Calculated properties

Calculations on a Mg-on-Al substitution complexed with a Mg-on-Al substitution (Mg_Al–Mg_Al) in aluminum nitride (charge -1, spin 1/2, about Cs symmetry, nucleus: Al with 4 N at 1.85 to 1.90 Å, 2.95 Å from the atom with the most spin) with DD-PBE0 on HSE06 geometries yield a quadrupole coupling eQVzz/h of ²⁷Al of -3.97 MHz and a net spin on the atom (in its Voronoi cell) of -0.004 electrons.

Calculations on a N-on-O substitution complexed with H at an interstitial site (N_O–H_i) in theta-aluminum oxide (charge +1, spin 1/2, on the O site with 3 Al at a mean 1.79 Å, about C1 symmetry, nucleus: Al with 5 O at 1.87 to 2.03 Å and 1 N at 1.91 Å, 1.91 Å from the atom with the most spin) with r²SCAN on HSE06 geometries (remark: this charge is never the stable one) yield a quadrupole coupling eQVzz/h of ²⁷Al of -6.62 MHz and a net spin on the atom (in its Voronoi cell) of -0.004 electrons.